r²SCAN predicts that monoclinic Cu2Bi2O7 in C2/m has a crystal density of 6.784 g/cm³, a mean NN distance of 1.999 angstrom, a lattice parameter along the a axis of 6.666 angstrom, a length of lattice vector b of 9.061 angstrom, a lattice parameter c of 5.340 angstrom and a β (conventional cell) of 94.31 °.
r²SCAN gives Ta2Ni2Al in P4/mbm a crystal density of 11.66 g/cm³, a mean NN distance of 2.468 angstrom, a lattice parameter along the a axis of 6.621 angstrom, a lattice parameter c of 3.289 angstrom and a mean Ni-site bond distance (CN = 9) of 2.553 angstrom.
r2SCAN+D3(BJ) predicts that 1T-hafnium disulfide in P-3m1 has a crystal density of 6.054 g/cm³, a mean NN distance of 2.534 angstrom, a lattice parameter along the a axis of 3.620 angstrom, a lattice parameter c of 5.864 angstrom and a mean S-site bond distance (CN = 3) of 2.534 angstrom. When it is measured, the density is 6.03 g/cm³ and a = 3.635, c = 5.856 Å.
r²SCAN gives orthorhombic Cd2Mg3S3Se2 in Imm2 a crystal density of 3.662 g/cm³, a mean NN distance of 2.499 angstrom, a lattice parameter along the a axis of 4.143 angstrom, a length of lattice vector b of 4.158 angstrom, a lattice parameter c of 29.06 angstrom and a mean Mg-site bond distance (CN = 4) of 2.493 angstrom.